First-principles data

formula  system  method  remark  result
silicon at the coherent interface between Rh(111) and Ru(0001)  energetically most stable site, one solute per 0.75 nm², matched 1:1 in surface cells, 0° rotated, Ru at -0.6% and -0.6% strain  DFT (r2SCAN)  an idealized interface, with no sites tried inside the Ru  shortest Si-Rh distance from the solute 2.64 Å; Bader charge of the Si solute 0.62 e; Voronoi volume of the Si solute 13.4 Å³
Si-for-Rh substitution at the Σ5 (310)[001] symmetric tilt grain boundary in RhAl of CsCl type  most stable site, solute coverage of 1 atom per 0.84 nm²  DFT (r2SCAN)  -  shortest Si-Rh distance from the solute 2.24 Å; shortest Si-Al distance from the solute 2.40 Å; Bader charge of the Si solute 0.37 e; Voronoi volume of the Si solute 13.4 Å³